DFT results

Crystal, Space group, System, Method, Result
TiMnS2, P-6m2, -, r²SCAN, total magnetic moment per atom 0.00 Bohr magnetons per atom
Ga4Pt, Im-3m, -, revTPSS, atomic volume 19.4 Å3/atom
Sn4CdPr2, Pnma, -, r²SCAN, atomic volume 28.1 Å3/atom
CoMnSi4, I4_1/acd, -, "r2SCAN with the gap of HSE06, with independent particles", film k at 365 nm 2.35; film refractive index at 365 nm 3.84
NbNiLaBaO6, P2_1/m, -, "HSE06, on the structure from r2SCAN+U", ε_inf 4.68
Rb2Fr2Se, R-3m, -, r²SCAN, energy relative to the most stable decomposition products 67 meV/atom; D(EF) 0.49 per eV per atom
Ag2CdSiTe4, I-42m, temperature: 300, "Boltzmann equation in PET-MAD, on a structure that the potential relaxed and DFT didn't", "average κL at 300 K (MLIP, BTE) 1.37 W/mK; κL along the highest-κL direction (BTE, MLIP, 300 K) 1.40 W/mK; phonon thermal conductivity κph in the direction where it is lowest, from the Boltzmann equation with an ML potential at 300 K 1.31 W/mK; anisotropy factor κ_lat(max)/κ_lat(min) at T = 300 K from the BTE with MLIP force constants 1.07; isotropic average of κl at 300 K in the absence of isotopic disorder (MLFF-based Boltzmann transport calculation) 1.39 W/mK; phonon ⟨Γ/ω⟩ at 300 K (MLIP, BTE) 3.82 %"
Al3Ca2, Cmcm, -, r2SCAN+rVV10, formation energy from the elements -0.27 eV per atom
γ-In2Se3, P6_1, -, a fit to the RPA's screening (on r2SCAN's bands), inverse screening length μ 1.17 Å⁻¹
CuNaO2, C2/m, temperature: 300, HSE, "largest eigenvalue of the κl tensor at 300 K (HSE06 + BTE) 38.82 W/mK; direction-averaged LTC in the isotopically pure limit at 300 K (phonon BTE at the HSE06 level) 17.10 W/mK; HSE06-BTE ratio of four-phonon to total scattering for heat-conducting modes at T = 300 K 16.9 %; phonon mean free path at 50% cumulative lattice thermal conductivity at 300 K (BTE, HSE06) 20.4 nm; lattice thermal conductivity κa at 300 K (Boltzmann transport, HSE06 hybrid functional) 4.50 W/mK; phononic thermal conductivity κph parallel to the crystallographic b axis at 300 K from the BTE at the HSE06 level 38.82 W/mK"
AlLiNaBTe4, I-4, -, B3LYP, calculated energy band gap 3.08 eV
ordered Rb2Mg1.5Hg1.5Te4, P-1, -, HSE, calculated min. direct gap 2.32 eV; calculated band gap including spin-orbit coupling 2.13 eV
wurtzite BeTe, -, -, r²SCAN, "maximum electromechanical coupling coefficient k_t² 1.3 %; piezoelectric charge coefficient d33 along the direction of its maximum 3.0 pC/N; piezoelectric coefficient e33 along the direction of its maximum 0.37 C/m²; maximum effective transverse piezoelectric coefficient e31,f 0.21 C/m²; piezoelectric voltage coefficient g33 along the direction of its maximum 40.2 mV m/N; (e31,f²/ε)_max 0.6 GPa"
wurtzite-derived TiZnN2, -, -, r²SCAN, theoretical density 4.90 g/cm3; energy relative to the most stable decomposition products -57 meV/atom; cohesive energy (E_coh) 4.99 eV per atom
Th2Sn5N2, I4/mmm, -, r2SCAN+rVV10, largest plasma energy ħω_p along any direction 5.41 eV; difference between the maximum and minimum plasma frequencies 3.86 eV
Mg6Nb2Cd, P4/nmm, no spin, r2SCAN+rVV10, theoretical density 3.88 g/cm3; cohesive energy (E_coh) 2.81 eV per atom; D(EF) 0.571 per eV per atom
(0001) Hf3MgB8 surface, P6/mmm, -, r²SCAN, γ_surf 3.64 J/m^2
La2Au3In5, Cmc21, -, r²SCAN, shear modulus 32 GPa; Young's modulus 85 GPa
Rb6PtGe2O2S6, P-1, -, HSE, calculated energy band gap 3.41 eV
(210) MgTe surface, Fm-3m, -, r2SCAN+rVV10, γ_surf 0.53 J/m^2
ordered Bi2Se1.5S1.5, Pmc2_1, -, HSE, calculated min. direct gap 1.68 eV
Cd4Te3I2, I-4m2, -, rev-vdW-DF2, theoretical density 5.36 g/cm3; energy relative to the most stable decomposition products 9 meV/atom
RaBr2, Fm-3m, -, r²SCAN, atomic volume 41.2 Å3/atom
LiCdAl3Sb4, P-42m, -, r2SCAN+rVV10, theoretical density 4.61 g/cm3; energy relative to the most stable decomposition products 56 meV/atom; cohesive energy (E_coh) 3.07 eV per atom